Calculated properties

zinc-blende GaAs, As-B pair (As_Ga–B_Ga), Cs-symmetric defect, net charge +2; RPBE at r2SCAN's lattice; average distance between the defect B and its 4 neighbouring As atoms in a supercell of 64 lattice sites sampled at a single k-point: 2.160 Å